Ca on Al's site in alpha-Al2O3 [R-3c] (charge +1, spin 1, about C1 symmetry) was studied in DD-PBE0 on HSE06 geometries, where its sum of Al atomic spin populations equals -0.04 electrons, its sum of Ca atomic spin populations equals 0.03 electrons and its sum of O atomic spin populations equals 2.01 electrons. Within HSE06, Si on Al's site next to a vacancy of Al in wurtzite AlN [P63mc] (charge 0, spin 1, about C1 symmetry) is found to have a sum of Al atomic spin populations of 0.01 electrons, a sum of N atomic spin populations of 1.99 electrons and a sum of Si atomic spin populations of 0.00 electrons.